ScCeCSe in No. 186 by PBE => shear modulus of elasticity 56 GPa, modulus of elasticity 141 GPa
AlLiS₂ in No. 166 by r2SCAN => shear modulus of elasticity 49.1 GPa, modulus of elasticity 118 GPa